{"formula": "rhombohedral Pb2BiI", "sg": "R-3m, no. 166", "xc": "MACE-MPA-0 (machine-learned potential)", "energy of formation [eV per atom]": -0.3}
{"formula": "cubic TaFe4Au", "sg": "F-43m, no. 216", "xc": "TM", "volume [Å³ per atom]": 13}
{"formula": "CaAs", "sg": "P-62m", "case": "+1% uniaxial strain along [0001], other dimensions held", "xc": "r²SCAN", "remark": "doubtful: the gap is so narrow that the bands may be crossed or inverted", "theoretical smallest direct gap [eV]": 1.123}
{"formula": "PbCd4S3Se2", "sg": "R3m", "xc": "optB88-vdW", "hole mass (harmonic mean over directions) [m_e]": 0.398}
{"formula": "trigonal KNaPH", "sg": "P3m1, no. 156", "case": "ε = +3% along [11-20], all other strain components zero", "xc": "BEEF-vdW", "hole mass (harmonic mean over directions) [m_e]": 1.161, "energy relative to the unstrained cell [meV/atom]": 2.498, "uniaxial stress, positive in tension [GPa]": 1.158}
{"formula": "rhombohedral Sc5SeP4", "sg": "R-3m, no. 166", "xc": "r²SCAN", "volume [Å³ per atom]": 19}
{"formula": "cubic Fr2AgF6", "sg": "Fm-3m, no. 225", "xc": "PET-MAD-S 1.6 (machine-learned potential)", "remark": "without LO-TO splitting", "top optical phonon [cm⁻¹]": 485}
{"formula": "rhombohedral Na2K2ZnBi2", "sg": "R-3m, no. 166", "xc": "optB88-vdW", "volume [Å³ per atom]": 40}
{"formula": "tetragonal SrPdSb3", "sg": "I4mm, no. 107", "xc": "r²SCAN", "energy of formation [eV per atom]": -0.6}
{"formula": "hexagonal Hf6NiGa2", "sg": "P-62m, no. 189", "case": "uniaxially strained by -0.5% along [0001]", "xc": "r²SCAN", "mean transverse strain [%]": 0.119}
{"formula": "hexagonal Sc3Hf3MnTeSe", "sg": "P-6, no. 174", "case": "ISPIN = 1", "xc": "HSE", "remark": "doubtful: it includes the strain energy of another functional's geometry", "energy relative to the ferromagnetic start [meV per Mn atom]": 843.3}
{"formula": "Ti4Se3S", "sg": "C2", "case": "on the lattice of Zr4Se3S", "xc": "r²SCAN", "theoretical band gap [eV]": 0.0}